Calculated properties

At the HSE06 level, a (110) slab of Y₂SbTe in No. 123 (9.2 Å slab) (remark: doubtful) shows an electronic DOS in a window of about ±0.2 eV centered on the Fermi energy of 0.316 states/eV per atom. According to EV93, a (110) slab of Ti₈Ir₂Ga in No. 12 (12.3 Å slab) has an electron work function of 3.0 eV. At the GGA-PBEsol level, a chromium substitutional (Cr(Cu)) in fcc Cu (on 1 of 27 sublattice sites) shows an electronic DOS in a window of about ±0.4 eV centered on the Fermi energy of 0.325 states/eV per atom, a net spin magnetic moment per cell of 3.837 μB and a maximum local spin moment of 3.089 μB. At the GGA-PBEsol level, a titanium dopant on a manganese site (Ti(Mn)) in MoMnFeAl in No. 99 (on 1 of 8 sublattice sites) shows an energy of substitution of 0.9 eV. At the MS2 level, BSiGeAs in No. 81 (remark: doubtful: it includes the strain energy of another functional's geometry) shows a ΔEf of 0.0 eV/atom. At the LDA level, Mo₂SSe₂Te in No. 8 (remark: doubtful) shows an electron effective mass m* of 0.58 m_e. At the r²SCAN level, neutral antimony on the iron site (Sb(Fe)) in Ca₃Fe₃Si₂SbO₁₄ in No. 150 (46 atoms/cell) (remark: not the ground state) shows a computed maximum bandgap in the neighbourhood of the Fermi energy of 1.727 eV and a computed energy of the lowest unoccupied state relative to the highest occupied state of 0.000 eV. At the GGA-PBEsol level, a (10-11) slab of AlB2-type ZrB₂ (10.8 Å slab) shows an electronic DOS in a window of about ±0.2 eV centered on the Fermi energy of 0.275 states/eV per atom. At the PBEsol+DMFT level, Mn₂Ge in No. 194 shows a largest long-lived d-shell local moment in the paramagnetic state of 3.255 μB and a maximum equal-time d-shell moment of 3.473 μB. At the r²SCAN level, La4BiAs2Te in P2/m shows an average volume per atom of 32 Å^3/atom. According to PET-MAD-S 1.6 (machine-learned potential), a (010) slab of TaWSi in No. 46 (9.0 Å slab) has a surface energy σ of 3.4 J m⁻². At the PBEsol+DMFT level, an erbium dopant on a scandium site (Er(Sc)) (13-fold site) in Sc₃Fe₄Ge₂Si₂ in No. 71 (16.7% Er-doped) (remark: not the ground state) shows a largest long-lived d-shell local moment in the paramagnetic state of 0.976 μB and a maximum equal-time d-shell moment of 1.961 μB. According to AK13, TaNbVO₆ in No. 8 (remark: doubtful) has an electron effective mass m* of 1.75 m_e. At the mBEEF level, a (100)-oriented slab of SrPtAuSn₂ (film thickness ~9 Å, plane indexed on the ordered lattice, Ge replacing the outermost Sn atoms) (remark: doubtful) shows an electronic DOS in a window of about ±0.2 eV centered on the Fermi energy of 0.517 states/eV per atom. According to HISS, the (111) surface of Ba6Sr2Pd in Fm-3m (7.2 Å film) (remark: doubtful: it includes the strain energy of another functional's geometry) has a surface energy σ of 0.3 J m⁻². According to r²SCAN, a palladium dopant on a rhodium site (Pd(Rh)) in YbRh₂Si₂ in No. 139 (on 1 of 10 sublattice sites) (remark: doubtful) has an electronic DOS in a window of about ±0.4 eV centered on the Fermi energy of 2.136 states/eV per atom.